Calculated properties

Compound  Space group  System  Theory  Remark  Result  lab value
antifluorite Mg2Ge  Fm-3m  (111) surface, 11.0 Å film  PBEsol  -  surface energy 0.6 J/m²  -
Sb$_4$S$_3$Te$_2$Se  Pm  -  r2SCAN+D3(BJ)  -  mean distance from Se to its nearest neighbour 2.633 Å; mean distance from Te to its nearest neighbour 2.867 Å  -
HfZrN2  I41/amd  (001) surface, 9.1 Å film  PBEsol  -  density of states within about 0.2 eV of the Fermi level 0.404 states/eV per atom  -
Fe$_2$Ni$_2$B$_3$  C2/c  phosphorus on the boron site ($\mathrm{P_{B}}$) (10-fold site), doped with 16.7% phosphorus  LDA  doubtful: the average over energy may be far from the value at the Fermi level itself, and can even change the other way  density of states within about 0.4 eV of the Fermi level 0.718 states/eV per atom  -
PtFe  R-3m  (10-10) surface, 6.3 Å film  PBEsol  -  calculated band gap 0.0 eV  bulk PtFe (P4/mmm): band gap = 0 eV (metallic, no gap)
Ag2In5  C2/m  -  r2SCAN  -  density of states within about 0.2 eV of the Fermi level 0.368 states/eV per atom  -
InGa$_4$P$_5$  Cm  -  PBEsol  doubtful  mean electron effective mass 0.30 electron masses  -
barium dichloride  Pnma  neutral chlorine vacancy ($\mathrm{V_{Cl}}$) (3-fold site), 24-site supercell  r2SCAN  -  net spin moment of the cell 1 μB; largest spin moment on one atom 0.020 μB  -
BaNiS$_2$(100)  P4/nmm  d$_{slab}$ = 4.4 Å  r2SCAN  doubtful  work function 3.8 eV  -
Y4InAlN6  P3m1  neutral In-on-Y antisite (site 4 of 4), 36-atom cell, from the pure elements  r2SCAN+rVV10  doubtful: it includes the strain energy of another functional's geometry  formation energy 3.9 eV  -
SrLaI$_4$  -  (001)-cut slab, approx. thickness 9 Å, P instead of the outermost I  PBE  doubtful  density of states within about 0.2 eV of the Fermi level 0.608 states/eV per atom  -
Ba$_2$PCl(11-20)  R-3m  d$_{slab}$ = 4.6 Å  HSE06@PBE  -  electron affinity 1.5 eV  -